r2SCAN-D4//ωB97X-D3(BJ) predicts that the gas-phase ion-pair formation e⁻ + GaCl2(hfac) → GaCl2⁺ + hfac⁻ + e⁻ (hfac: hexafluoroacetylacetonato) (remark: not checked against measurements) has a thermodynamic energy threshold E_thr at 0 K of 8.58 eV. ωB97M-V//ωB97X-D3(BJ) gives the gas-phase dissociative electron attachment e⁻ + Pt(MeCp)Me2(NH2) → Pt(MeCp)Me(NH2) + CH3⁻ (remark: not checked against measurements) a thermodynamic energy threshold E_thr at 0 K of 1.82 eV. PBE0-D3(BJ)//ωB97X-D3(BJ) predicts that the gas-phase dissociative ionization e⁻ + TePh2 → TePh + Ph⁺ + 2 e⁻ (remark: not checked against measurements) has a thermodynamic energy threshold E_thr at 0 K of 10.87 eV. CCSD(T)//ωB97X-D3(BJ) predicts that the gas-phase dissociative electron attachment e⁻ + HfCl3(OAc) → HfCl2(OAc) + Cl⁻ (remark: not checked against measurements) has a thermodynamic energy threshold E_thr at 0 K of 1.69 eV. PBE0-D3(BJ)//ωB97X-D3(BJ) predicts that the gas-phase dissociative ionization e⁻ + PH2(hmds) → PH(hmds)⁺ + H + 2 e⁻ (hmds: bis(trimethylsilyl)amido) (remark: not checked against measurements) has a thermodynamic energy threshold E_thr at 0 K of 9.52 eV. CCSD(T)//ωB97X-D3(BJ) predicts that the gas-phase dissociative electron attachment e⁻ + GeH3(OSiMe3) → GeH2(OSiMe3)⁻ + H (remark: not checked against measurements) has a thermodynamic energy threshold E_thr at 0 K of 1.57 eV. B2GP-PLYP-D3(BJ)//ωB97X-D3(BJ) gives the gas-phase dissociative ionization e⁻ + VCl3(OtBu) → VCl2(OtBu) + Cl⁺ + 2 e⁻ (remark: not checked against measurements) a thermodynamic energy threshold E_thr at 0 K of 16.28 eV. PBE0-D3(BJ)//ωB97X-D3(BJ) gives the gas-phase dissociative electron attachment e⁻ + NbF4(OiPr) → NbF4⁻ + OiPr (remark: not checked against measurements) a thermodynamic energy threshold E_thr at 0 K of 2.53 eV. ωB97M-V//ωB97X-D3(BJ) predicts that the gas-phase ion-pair formation e⁻ + Cr(CO)4(CNMe) → Cr(CO)4⁺ + CNMe⁻ (as loosely held pieces) + e⁻ (CNMe: methyl isocyanide) (remark: not checked against measurements; far from the other functionals; a ground state's spin is unsure) has a thermodynamic energy threshold E_thr at 0 K of 8.21 eV. r2SCAN-D4//ωB97X-D3(BJ) gives the gas-phase ion-pair formation e⁻ + InCl(NMe2)2 → InCl(NMe2)⁻ + NMe2⁺ (rearranged) + e⁻ (remark: not checked against measurements) a thermodynamic energy threshold E_thr at 0 K of 5.42 eV. r2SCAN-D4//ωB97X-D3(BJ) predicts that the gas-phase dissociative ionization e⁻ + AsMe2(NEtMe) → AsMe2 + NEtMe⁺ (rearranged) + 2 e⁻ (remark: not checked against measurements) has a thermodynamic energy threshold E_thr at 0 K of 7.49 eV. PBE0-D3(BJ)//ωB97X-D3(BJ) gives the gas-phase dissociative electron attachment e⁻ + V(SiMe3)Cl3 → VCl3 + SiMe3⁻ (remark: not checked against measurements) a thermodynamic energy threshold E_thr at 0 K of 0.92 eV. PBE0-D3(BJ)//ωB97X-D3(BJ) gives the Mg(NiPr2)⁻ + H dissociation channel of electron attachment to an isolated MgH(NiPr2) molecule (remark: not checked against measurements) a thermodynamic energy threshold E_thr at 0 K of 1.89 eV. r2SCAN-D4//ωB97X-D3(BJ) gives the gas-phase dissociative ionization e⁻ + MgCp2(OH2) → MgCp2 + H2O⁺ + 2 e⁻ (remark: not checked against measurements) a thermodynamic energy threshold E_thr at 0 K of 12.61 eV. PBE0-D3(BJ)//ωB97X-D3(BJ) predicts that the gas-phase ion-pair formation e⁻ + YH(NEtMe)2 → YH(NEtMe)⁻ + NEtMe⁺ (rearranged) + e⁻ (remark: not checked against measurements) has a thermodynamic energy threshold E_thr at 0 K of 8.18 eV. r2SCAN-D4//ωB97X-D3(BJ) gives the gas-phase dissociative ionization e⁻ + In(OH)(Me-amd)2 → In(Me-amd)2⁺ + OH + 2 e⁻ (Me-amd: N,N'-dimethylacetamidinato) (remark: not checked against measurements) a thermodynamic energy threshold E_thr at 0 K of 8.72 eV. ωB97M-V//ωB97X-D3(BJ) predicts that the fragmentation of gaseous TeCl(NiPr2) into TeCl and NiPr2⁻ upon electron capture (remark: not checked against measurements) has a thermodynamic energy threshold E_thr at 0 K of 1.22 eV. CCSD(T)//ωB97X-D3(BJ) gives the fragmentation of gaseous Cu(O2CH)2 into Cu(O2CH) and O2CH⁻ upon electron capture (remark: not checked against measurements) a thermodynamic energy threshold E_thr at 0 K of 0.15 eV. ωB97M-V//ωB97X-D3(BJ) gives the gas-phase ion-pair formation e⁻ + GeH(NMe2)2 → GeH(NMe2)⁻ + NMe2⁺ (rearranged) + e⁻ (remark: not checked against measurements) a thermodynamic energy threshold E_thr at 0 K of 6.73 eV. r2SCAN-D4//ωB97X-D3(BJ) gives the gas-phase ion-pair formation e⁻ + SiCl2(NMe2)2 → SiCl2(NMe2)⁻ + NMe2⁺ (rearranged) + e⁻ (remark: not checked against measurements) a thermodynamic energy threshold E_thr at 0 K of 7.72 eV. r2SCAN-D4//ωB97X-D3(BJ) predicts that the gas-phase dissociative ionization e⁻ + Hf(NH2)(NMe2)2 → Hf(NH2)(NMe2) + NMe2⁺ (rearranged) + 2 e⁻ (remark: not checked against measurements) has a thermodynamic energy threshold E_thr at 0 K of 10.03 eV. B2GP-PLYP-D3(BJ)//ωB97X-D3(BJ) predicts that electron attachment to isolated PtF(pentane-2,4-dionato) followed by cleavage to neutral PtF and the pentane-2,4-dionate anion (acac: acetylacetonato) (remark: not checked against measurements) has a thermodynamic energy threshold E_thr at 0 K of 1.13 eV. r2SCAN-D4//ωB97X-D3(BJ) gives the gas-phase ion-pair formation e⁻ + LaEt2(NH2) → LaEt2⁺ + NH2⁻ + e⁻ (remark: not checked against measurements) a thermodynamic energy threshold E_thr at 0 K of 7.97 eV. ωB97M-V//ωB97X-D3(BJ) gives the gas-phase dissociative electron attachment e⁻ + CoEt(CO)4 → CoEt(CO)3⁻ (rearranged) + CO (remark: not checked against measurements; the double hybrid and the other functionals disagree) a thermodynamic energy threshold E_thr at 0 K of -0.36 eV.